Computed values

At the r²SCAN level, HfTi2Bi [P4/mmm] shows a mean atomic volume of 20.0 A^3/atom. At the r²SCAN level, SrCdGa3 [I-4m2, No. 119] shows a N_4d(EF) of Sr in states/(eV·Sr atom) of 0.25, a N_4d(EF) of Cd in states/(eV·Cd atom) of 0.013, a N_4s(EF) of Ga in states/(eV·Ga atom) of 0.028 and a N_4p(EF) of Ga in states/(eV·Ga atom) of 0.23.